Simulation summary

Task: estimate the LAK on r2SCAN geometries result for an O atom (bonded to 1 In and 3 Zn at 1.93 to 2.18 Å) in amorphous InGaZnO4 of low density (4.75 g/cm³) (defect-free, quenched sample 1) (remark: such values missed their lab check; a learned potential made the glass).
Answer: electric quadrupole coupling constant C_Q of the O-17 nucleus 1.86 MHz

Q: What does r2SCAN give for an O atom (neighbours Ga at 1.82 Å (which has 4 O), In at 2.09 Å (5 O), In at 2.13 Å (5 O); 2.74 Å from the defect) at an O vacancy (charge +2; the missing O was bonded to 1 In and 2 Ga; nearest metals In at 2.2 Å, Ga at 3.0 Å, Ga at 3.0 Å, Zn at 3.1 Å and Ga at 3.4 Å) in amorphous In-Ga-Zn oxide (In:Ga:Zn = 1:1:2) (remark: such values missed their lab check; a learned potential made the glass)?
A: The electric quadrupole coupling constant C_Q of the O-17 nucleus is 5.07 MHz and the EFG asymmetry parameter η is 0.49.

Q: What does HSE06 on r2SCAN geometries give for an O atom (bonded to 2 In, 1 Ga and 1 Zn at 1.86 to 2.32 Å) in amorphous In-Ga-Zn oxide (In:Ga:Zn = 2:2:1) (defect-free, quenched sample 3) (remark: such values missed their lab check; a learned potential made the glass)?
A: The electric quadrupole coupling constant C_Q of the O-17 nucleus is -1.70 MHz.

Task: estimate the LAK on r2SCAN geometries result for an O atom (bonded to 4 In at 2.11 to 2.28 Å) in amorphous phase of In-Ga-Zn-O with 2:1:2 cation stoichiometry (non-defective cell, melt-quench realization 2) (remark: such values missed their lab check; a learned potential made the glass).
Answer: electric quadrupole coupling constant C_Q of the O-17 nucleus -1.51 MHz

Task: estimate the r2SCAN with semicore states result for an O atom (bonded to 2 In and 2 Zn at 1.96 to 2.31 Å) in amorphous phase of In-Ga-Zn-O with 4:1:1 cation stoichiometry (non-defective cell, melt-quench realization 4) (remark: such values missed their lab check; a learned potential made the glass).
Answer: electric quadrupole coupling constant C_Q of the O-17 nucleus 1.04 MHz

Task: estimate the r2SCAN with semicore states result for an O atom (bonded to 2 Ga and 1 Zn at 1.84 to 2.05 Å) in amorphous phase of In-Ga-Zn-O with 1:2:1 cation stoichiometry (non-defective cell, melt-quench realization 4) (remark: such values missed their lab check; a learned potential made the glass).
Answer: electric quadrupole coupling constant C_Q of the O-17 nucleus 5.10 MHz

Task: estimate the HSE06 on r2SCAN geometries result for an O atom (bonded to 1 Ga and 3 Zn; 3.77 Å from the defect) at interstitial H (charge -1; as a hydroxyl; nearest metals In at 2.6 Å, In at 2.7 Å, In at 2.8 Å, In at 2.8 Å and Zn at 3.1 Å) in amorphous phase of In-Ga-Zn-O with 4:2:3 cation stoichiometry (remark: such values missed their lab check; a learned potential made the glass; it may ionize in a larger cell; metals trap two of the electrons, and in HSE06 such forms are almost never as stable as charge +1; includes a lasting rearrangement of the glass).
Answer: electric quadrupole coupling constant C_Q of the O-17 nucleus 2.94 MHz

Q: What does r2SCAN give for an O atom (bonded to 1 In and 2 Ga; 3.11 Å from the defect) at an O vacancy holding one H (charge -1; as H on metal; the missing O was bonded to 1 In and 2 Ga; nearest metals Ga at 1.7 Å, In at 1.8 Å, Ga at 2.3 Å, Ga at 3.2 Å and Ga at 3.3 Å) in amorphous phase of In-Ga-Zn-O with 1:4:1 cation stoichiometry (remark: such values missed their lab check; a learned potential made the glass; metals trap two of the electrons, and in HSE06 such forms are almost never as stable as charge +1)?
A: The electric quadrupole coupling constant C_Q of the O-17 nucleus is 3.96 MHz and the EFG asymmetry parameter η is 0.15.

Task: estimate the r2SCAN result for an O atom (bonded to 1 In and 3 Zn at 1.96 to 2.08 Å) in a-In-Zn-O (cation ratio In:Zn = 1:3) (non-defective cell, melt-quench realization 1) (remark: such values missed their lab check; a learned potential made the glass).
Answer: electric quadrupole coupling constant C_Q of the O-17 nucleus 2.77 MHz and EFG asymmetry parameter η 0.45

Q: What does HSE06 on r2SCAN geometries give for an O atom (bonded to 2 In and 1 Zn at 1.90 to 2.15 Å) in amorphous phase of In-Ga-Zn-O with 2:1:1 cation stoichiometry (non-defective cell, melt-quench realization 2) (remark: such values missed their lab check; a learned potential made the glass)?
A: The electric quadrupole coupling constant C_Q of the O-17 nucleus is 2.73 MHz.

Task: estimate the HSE06 on r2SCAN geometries result for an O atom (bonded to 4 In; 3.08 Å from the defect) at interstitial H (charge -1; as H on metal; nearest metals Zn at 1.8 Å, In at 1.9 Å, Zn at 2.5 Å, In at 2.7 Å and Ga at 3.3 Å) in amorphous phase of In-Ga-Zn-O with 3:1:2 cation stoichiometry (remark: such values missed their lab check; a learned potential made the glass; usually not the lowest form at this charge; includes a lasting rearrangement of the glass; the sign means little, as η is near 1).
Answer: electric quadrupole coupling constant C_Q of the O-17 nucleus 2.78 MHz

Q: What does HSE06 on r2SCAN geometries give for an O atom (bonded to 3 In; 1.96 Å from the defect) at an O vacancy (charge +2; the missing O was bonded to 3 In; nearest metals In at 2.2 Å, In at 2.2 Å, In at 2.8 Å, In at 3.3 Å and In at 3.6 Å) in a-In-Zn-O (cation ratio In:Zn = 2:1) (remark: such values missed their lab check; a learned potential made the glass; includes a lasting rearrangement of the glass)?
A: The electric quadrupole coupling constant C_Q of the O-17 nucleus is 6.05 MHz.

Q: What does LAK on r2SCAN geometries give for an O atom (bonded to 1 In, 1 Ga and 1 Zn; 2.88 Å from the defect) at an O vacancy holding two H (charge 0; as two H on metals; the missing O was bonded to 2 In, 1 Ga and 1 Zn; nearest metals In at 1.6 Å, Ga at 1.8 Å, Zn at 2.7 Å, In at 3.3 Å and Ga at 3.8 Å) in amorphous phase of In-Ga-Zn-O with 1:3:2 cation stoichiometry (remark: such values missed their lab check; a learned potential made the glass; the structure isn't a minimum in HSE06; includes a lasting rearrangement of the glass)?
A: The electric quadrupole coupling constant C_Q of the O-17 nucleus is 4.29 MHz.

Q: What does r2SCAN give for an O atom (bonded to 1 In and 3 Zn; 3.24 Å from the defect) at interstitial H (charge -1; as a hydroxyl; nearest metals Zn at 2.2 Å, Zn at 2.4 Å, In at 2.6 Å, In at 2.6 Å and In at 2.7 Å) in a-In-Zn-O (cation ratio In:Zn = 1:1) (remark: such values missed their lab check; a learned potential made the glass; metals trap two of the electrons, and in HSE06 such forms are almost never as stable as charge +1; includes a lasting rearrangement of the glass)?
A: The electric quadrupole coupling constant C_Q of the O-17 nucleus is 2.37 MHz and the EFG asymmetry parameter η is 0.74.

Task: estimate the r2SCAN result for an O atom (bonded to 3 In; 3.80 Å from the defect) at an O vacancy (charge 0; the missing O was bonded to 3 In; nearest metals In at 2.0 Å, Zn at 2.2 Å, In at 2.4 Å, In at 2.5 Å and In at 2.9 Å) in amorphous phase of In-Ga-Zn-O with 5:1:3 cation stoichiometry (remark: such values missed their lab check; a learned potential made the glass; the structure isn't a minimum in HSE06; it may ionize in a larger cell).
Answer: electric quadrupole coupling constant C_Q of the O-17 nucleus 6.60 MHz and EFG asymmetry parameter η 0.21

Q: What does LAK on r2SCAN geometries give for an O atom (bonded to 3 In and 1 Ga; 2.57 Å from the defect) at an O vacancy holding one H (charge +1; as H on metal; the missing O was bonded to 2 In and 2 Ga; nearest metals In at 2.0 Å, Ga at 2.3 Å, In at 2.3 Å, Ga at 2.4 Å and In at 2.9 Å) in amorphous phase of In-Ga-Zn-O with 3:2:1 cation stoichiometry (remark: such values missed their lab check; a learned potential made the glass; the sign means little, as η is near 1)?
A: The electric quadrupole coupling constant C_Q of the O-17 nucleus is 1.62 MHz.

Q: What does LAK on r2SCAN geometries give for an O atom (bonded to 3 In and 1 Ga; 2.83 Å from the defect) at an O vacancy (charge +2; the missing O was bonded to 1 In and 3 Zn; nearest metals Zn at 2.4 Å, Zn at 2.4 Å, Zn at 2.4 Å, In at 2.6 Å and Zn at 3.1 Å) in amorphous phase of In-Ga-Zn-O with 1:1:4 cation stoichiometry (remark: such values missed their lab check; a learned potential made the glass; includes a lasting rearrangement of the glass)?
A: The electric quadrupole coupling constant C_Q of the O-17 nucleus is 2.25 MHz.

Q: What does r2SCAN give for an O atom (bonded to 4 In at 2.18 to 2.29 Å) in amorphous In-Ga-Zn oxide (In:Ga:Zn = 3:1:1) (defect-free, quenched sample 1) (remark: such values missed their lab check; a learned potential made the glass; the sign means little, as η is near 1)?
A: The electric quadrupole coupling constant C_Q of the O-17 nucleus is -2.41 MHz and the EFG asymmetry parameter η is 0.98.

Task: estimate the LAK on r2SCAN geometries result for an O atom (bonded to 4 In; 3.17 Å from the defect) at an O vacancy holding two H (charge +2; as one H on metal and a hydroxyl; the missing O was bonded to 4 In; nearest metals In at 2.0 Å, In at 2.1 Å, In at 2.7 Å, In at 2.8 Å and In at 3.8 Å) in amorphous In2O3 (remark: such values missed their lab check; a learned potential made the glass).
Answer: electric quadrupole coupling constant C_Q of the O-17 nucleus 1.58 MHz

Task: estimate the LAK on r2SCAN geometries result for an O atom (bonded to 1 In and 2 Ga at 1.85 to 2.03 Å) in a-In-Ga-O (cation ratio In:Ga = 3:1) (non-defective cell, melt-quench realization 4) (remark: such values missed their lab check; a learned potential made the glass).
Answer: electric quadrupole coupling constant C_Q of the O-17 nucleus 5.67 MHz

Task: estimate the LAK on r2SCAN geometries result for an O atom (bonded to 2 In and 2 Zn at 1.99 to 2.23 Å) (the higher in coupling of 2 such) in a-In-Zn-O (cation ratio In:Zn = 1:2) (non-defective cell, melt-quench realization 1) (remark: such values missed their lab check; a learned potential made the glass).
Answer: electric quadrupole coupling constant C_Q of the O-17 nucleus 2.45 MHz